When TiTeSe [F-43m] is calculated with r2SCAN meta-GGA, the enthalpy of formation is -1.02 eV atom⁻¹.
We ran r2SCAN meta-GGA on copper(III) fluoride [R-3c] and found that its enthalpy of formation is -1.66 eV atom⁻¹.
We ran r2SCAN meta-GGA on LiIrS2 [R-3m] and found that its enthalpy of formation is -0.83 eV atom⁻¹.
We ran r2SCAN meta-GGA on Hg5Sn3 [Cmcm] and found that its enthalpy of formation is 0.08 eV atom⁻¹.
We ran r2SCAN meta-GGA on VAlB4 [Immm] and found that its enthalpy of formation is -0.40 eV atom⁻¹.
When RaWO4 [I41/amd] is calculated with r2SCAN meta-GGA, the enthalpy of formation is -2.78 eV atom⁻¹.
We ran r2SCAN+rVV10 on Ba2SrBiN [Amm2] and found that its enthalpy of formation is -1.03 eV atom⁻¹.
We ran r2SCAN+rVV10 on K2PdH5 [P4/mmm] and found that its enthalpy of formation is -0.31 eV atom⁻¹.
We ran r2SCAN meta-GGA on LaFeRuGe2 [I-4m2] and found that its enthalpy of formation is -0.56 eV atom⁻¹.
We ran DFT (PBE) on LiMgGa [P-62m] and found that its enthalpy of formation is -0.23 eV atom⁻¹.
We ran r2SCAN meta-GGA on SmTl [Pm-3m] and found that its enthalpy of formation is -0.50 eV atom⁻¹.
When Y5Si3 [P63/mcm] is calculated with DFT (PBE), the enthalpy of formation is -0.73 eV atom⁻¹.
When CaThAl4C4 [P-3m1] is calculated with r2SCAN meta-GGA, the enthalpy of formation is -0.36 eV atom⁻¹.
When Sr2CaPbO4 [Fmm2] is calculated with r2SCAN meta-GGA, the enthalpy of formation is -2.56 eV atom⁻¹.
In the lab, TaOCl2 (phase not stated) shows a formation enthalpy of -188 kcal/mol (298 K). When tantalum oxide dichloride [C2/m] is calculated with r2SCAN+D4, the enthalpy of formation is -2.16 eV atom⁻¹.
When ordered Rb0.5K0.5Sn2 [Cm] is calculated with r2SCAN meta-GGA, the enthalpy of formation is -0.25 eV atom⁻¹.